Rb2TaO3(OH) (Cm); DD-r²SCANH with spin-orbit coupling; Eg^dir − Eg (DD-r2SCANH): 0.72 eV
Cl6PdRb2 (P-3m1); r²SCAN+rVV10; principal EFG component Vzz at Cl: 27.83 10²¹ V/m²; field-gradient asymmetry (Vxx − Vyy)/Vzz at the Cl nucleus: 0.08; ³⁵Cl NQR frequency: 27.52 MHz; CQ(³⁵Cl): 54.98 MHz
3R-CuInO2; r²SCAN+rVV10; E_f: -1.36 eV per atom
NbPdSi (Pnma); PBE, from the Fermi surface; average plasma frequency: 2.66 eV
TiRh6B4 (P-6m2); r2SCAN; calculated density: 9.57 g/cm3; formation energy ΔEcp relative to the most competing phases: 222 meV atom⁻¹; energy of cohesion: 5.99 eV per atom; density of states at the Fermi level: 0.70 per eV per atom
FeRbSe2 (C2/c); r²SCAN+rVV10; electron band mass: 4.56 mₑ
C2CaNa (Imm2); anisotropic Eliashberg theory in PBEsol; Tc obtained by solving the anisotropic Eliashberg equations: 0.0 K
AlBr3Cl4Te (R3m); r²SCAN+D4; magnetic moment per atom: 0.00 μ_B/atom
CdO8P2Th (P-1), temperature: 300; r2SCAN; highest principal lattice thermal conductivity (LTC) at 300 K from an r2SCAN phonon BTE calculation: 2.33 W/m·K; κL (avg., isotopically pure, 300 K, r2SCAN-BTE): 2.01 W/m·K; proportion of heat-carrying phonon scattering due to four-phonon interactions in an r2SCAN BTE calculation at 300 K: 11 %; κ-weighted median phonon MFP (r2SCAN, BTE, 300 K): 9.8 nm
Na3PaTe4 (Cmmm); r²SCAN+rVV10; lowest optical phonon frequency ω_opt(Γ): 50 cm^-1; highest zone-centre vibrational frequency including the LO shift: 201 cm^-1
Mg2Cu3Zn (R-3m); PBE; volume: 15.0 A^3/atom
La2SbSnTe2 (P-4m2); r²SCAN+rVV10; volume: 31.1 A^3/atom